Calculated properties

## ScAlO3 in R3c
SevenNet-0 (machine-learned potential) results
elastic stiffness c44: 95.65 GPa
Poisson's ratio (Voigt–Reuss–Hill average): 0.281
polycrystalline longitudinal sound velocity: 8.850 km s⁻¹
polycrystalline transverse sound velocity: 4.885 km s⁻¹
ΘD (elastic): 750.8 K
measured: ScAlO3 (perovskite, Pnma): longitudinal speed of sound = 10.08 km/s (isotropic aggregate), transverse speed of sound = 5.72 km/s (isotropic aggregate)

## LuGe2NbO8 in I-4m2
GGA-PBE results
elastic stiffness c44: 75.08 GPa
ω_max(Γ) of the simulation cell: 855.9 cm-1
Poisson's ratio (Voigt–Reuss–Hill average): 0.309
polycrystalline longitudinal sound velocity: 6.792 km s⁻¹
polycrystalline transverse sound velocity: 3.572 km s⁻¹
ΘD (elastic): 518.8 K

## Cs₃P₂Br₉ in P-3m1, No. 164
SevenNet-0 (machine-learned potential) results
elastic stiffness c44: 1.78 GPa
ω_max(Γ) of the simulation cell: 321.9 cm-1
Poisson's ratio (Voigt–Reuss–Hill average): 0.291
polycrystalline longitudinal sound velocity: 1.480 km s⁻¹
polycrystalline transverse sound velocity: 0.804 km s⁻¹
ΘD (elastic): 79.43 K

## NbWS₃Se in P3m1, No. 156
PBE+D3(BJ) results
elastic stiffness c44: 13.83 GPa

## InAlSb2 in P-4m2
PBE+D3(BJ) results
elastic stiffness c44: 31.12 GPa
Poisson's ratio (Voigt–Reuss–Hill average): 0.281
polycrystalline longitudinal sound velocity: 4.001 km s⁻¹
polycrystalline transverse sound velocity: 2.208 km s⁻¹
ΘD (elastic): 230.4 K

## PdNi2 in P-3m1
EAM (force field) results
elastic stiffness c44: 47.06 GPa
Poisson's ratio (Voigt–Reuss–Hill average): 0.336
polycrystalline longitudinal sound velocity: 4.662 km s⁻¹
polycrystalline transverse sound velocity: 2.320 km s⁻¹
ΘD (elastic): 334.1 K

## In₂PSb in R3m, No. 160
MACE-MPA-0 (machine-learned potential) results
elastic stiffness c44: 15.99 GPa

## InGaAlAs3 in P3m1
PET-OMat-S+D3(BJ) (machine-learned potential) results
elastic stiffness c44: 27.63 GPa